Calculated properties

Ba2GdMoO6 in C2/m, (010) facet, terminated by O over 2 Ba and, on the other side, terminated by GdMoO4 over O | r²SCAN+U | surface energy γ̄ (mean of top and bottom surfaces) 0.96 J m⁻² | mean direction-averaged surface stress (tensile positive) 0.5 N/m
3R-MoTe2, (0001) facet, terminated by Te over Mo | r²SCAN+rVV10 | surface energy γ̄ (mean of top and bottom surfaces) 0.19 J m⁻² | cleavage energy 23.3 meV Å⁻² | mean direction-averaged surface stress (tensile positive) 0.1 N/m